At the LDA level, tetragonal PbMnSe₂ (#141) shows a largest local spin magnetic moment μ_spin of 4.081 μB.
At the PBE level, cubic Ni₁₆Cd₆Ge₇ (#225) shows a largest local spin magnetic moment μ_spin of 0.000 μB.
According to HSEsol, rhombohedral VCr₂AlO₆ (#146) (-2% biaxial strain in the (0001) plane) (remark: not the ground state) has a largest local spin magnetic moment μ_spin of 2.469 μB.
At the HSE06 level, rhombohedral ScLaBiFeO₆ (#146) (+2.4% biaxial strain in the (0001) plane) shows a largest local spin magnetic moment μ_spin of 4.184 μB.